A Si atom (in Cl2HSi; bonded to H and 2 Cl, and to N of the surface) of reacted SiHCl3 (split into Cl2HSi (on Al and N) and Cl (on Al)) on pristine AlN(10-10) (surface coverage 1.08 nm⁻²) was studied in r2SCAN ΔSCF on r2SCAN+rVV10 geometries (remark: its lab check passed, but had no case like this; other products may be lower), where its EB(Si 2p3/2) (adsorbate-free surface E_vac = 0, calibrated to one experimental line) equals 107.55 eV.

The reaction Si-O + CH3OH → Si-OCH3 + H-O of one molecule with one Si-O bond in methyl-terminated OSG (SiCOH) with Me/Si ≈ 0.33 (Si₃₀C₁₀O₅₅H₃₀ cell) (at one 1.63 Å bond picked for a low product, with the attacked Si bonded to 3 O and 1 C, and the leaving O to 2 Si at an angle of 151° to the bond, in the product) was studied in r2SCAN+rVV10 (remark: the glass is a bond-switching model), where its q_Bader(attacked Si) equals 3.15 e, its AIM charge on the departing oxygen atom equals -1.49 e, its net Bader charge on the reacting molecule's O equals -1.39 e and its Bader effective charge of the H atom that undergoes transfer equals 0.67 e.

An O atom (neighbours Zn at 1.85 Å (which has 3 O), Zn at 1.94 Å (4 O), Zn at 1.95 Å (4 O)) in amorphous Ga-Zn oxide (Ga:Zn = 1:5) (defect-free, quenched sample 1, 1 eV broadening, energy scale calibrated to ZnO's measured peak) was studied in r2SCAN with a full core hole (remark: not checked against measurements; a learned potential made the glass), where its X-ray absorption cross-section σ at O K-edge peak 1 of 5 equals 1.02 Mb, its O K-edge XANES peak height (absolute cross section, 2nd of 5 peaks) equals 0.57 Mb, its O K-edge XANES peak cross-section (peak 3 of 5) equals 0.59 Mb, its photoabsorption cross-section σ at O K-edge peak 4 of 5 equals 0.47 Mb and its photoabsorption cross-section σ at O K-edge peak 5 of 5 equals 0.39 Mb.

Within optB88-vdW//rev-vdW-DF2, acac ligand detachment from Ir(acac)3* to give Ir(acac)2* + acac* on Ir(111) with Si preadsorbed at 7.4 × 10¹⁴ atoms/cm² (1.61 nm² cell, acac: acetylacetonate) (remark: the same calculation in rev-vdW-DF2 missed its lab check on clean surfaces' barriers; the clean surface was searched harder than the layer; DFT didn't follow the whole path; the clean surface's value is doubtful) is found to have a ΔΔE_TS (covered − clean, each vs. gas phase) of 0.05 eV.

Within HSE06-D3(BJ)//r2SCAN+rVV10, the reaction SnH2* → SnH* + H* (decomposition of an adsorbed fragment; the group's H moves to a surface Si atom that is two bonds from its site) bridging the two atoms of one dimer (Si and Si) on otherwise adsorbate-free Si₀.₅Ge₀.₅(001) 2×1 surface, epitaxially strained to Si (−2.0%) (2.36 nm² slab cell) (remark: r2SCAN+rVV10 missed its lab check on barriers; may be too high, as neighbouring dimers tilt alike at a saddle; may include a dimer's change of tilt; one random arrangement of the alloy) is found to have an activation barrier of 0.54 eV and a reverse reaction barrier of 1.13 eV.

A cobalt substitutional on titanium in anatase (TiO₂) (total magnetization (μB): 3 for q = 0, 4 for q = -1, metastable minimum for q = 0) was studied in r²SCAN (remark: the same atoms are lower as another defect; a lower electronic state was found; the carrier changes its orbital on the way; the host also self-traps holes; such barriers missed their lab check, and real ones can be far lower), where its Marcus hole-capture barrier, q = -1 equals 0.00 eV.

Within r2SCAN+rVV10, (Bi, Ta) co-doped anatase TiO₂ (1 Bi_Ti + 1 Ta_Ti in 16 f.u.) (most stable configuration found, fully relaxed cell, P1 symmetry) (remark: not checked against measurements) is found to have a greatest distance of any O atom from its ideal site of 0.67 angstrom.

MeOH adsorbed on α-quartz SiO2(10-10) with 7.6 vicinal silanols per nm² (adsorbed as the whole molecule, 0.76 per square nanometre) was studied in ωB97M-V//r2SCAN+rVV10 (remark: the same calculation in r2SCAN+rVV10 missed its lab check), where its electronic adsorption energy ΔE_ads, exothermic negative equals -0.67 eV.

Mg on Ga's site next to interstitial H in zinc-blende GaP (F-43m) (charge 0, atom: P with 3 Ga at 2.32 to 2.34 Å and 1 Mg at 2.39 Å, 2.4 Å from the defect) was studied in r²SCAN, where its ground-state partial charge on phosphorus from Bader analysis equals -1.10 e and its P Bader charge variation ΔQ with respect to the perfect lattice equals -0.30 e.

Within r2SCAN with HSE06 band edges, Ca on Ga's site in Ga3AlP4 (P-43m) (an ordered alloy, with the pure elements as reservoirs) (remark: not converged with the cell's size; not checked against measurements) is found to have an energy of defect formation with the Fermi level at the gap centre of 0.61 eV and a preferred defect charge q with the electron chemical potential at mid-gap of -1 e.

the gas-phase protolysis GaF3 + (CH3)3CNH2 → Ga((CH3)3CNH)F2 + HF was studied in ωB97X-D3(BJ), where its reacting Ga-F bond length in reactant 1 equals 1.73 angstrom, its MBO of the reacting Ga–F bond in reactant 1 equals 1.06, its Hirshfeld stockholder charge of the first reactant's gallium atom equals 0.83 e, its bond distance d(H–N) (reactant 2, reacting bond) equals 1.02 angstrom and its Mayer bond order of the second reactant's reacting hydrogen–nitrogen bond equals 0.99.

The ligand transfer O* + Htfac → O-H* + tfac* (tfac = trifluoroacetylacetonate), which hands tfac to a top Zr atom (originally bonded to 6 O) on clean (-111)-oriented slab of monoclinic ZrO₂ (lateral cell area of 1.33 nm²) was studied in rev-vdW-DF2//r2SCAN+rVV10 (remark: not checked against measurements), where its adsorption energy E_ads prior to reaction, with negative values for exothermic adsorption equals -1.11 eV, its product energy with respect to the separated reactants equals -1.99 eV and its ΔE_rxn from separated reactants to product, lowest-energy surface structure found equals -2.34 eV.